Crystal	Space group	Case	Functional	Remark	Result
rock-salt ScN	-	+1% biaxial strain in the (001) plane	DFT-PBE	-	strain-induced change in total energy 2.817 meV/atom; mean biaxial stress (tension positive) 4.045 GPa
InCu7O4	C2/m, No. 12	-	SevenNet-l3i5 (machine-learned potential)	doubtful: it relaxed to a cell whose proportions differ from the given one's by over 8%	formation energy from the elements -0.46 eV/atom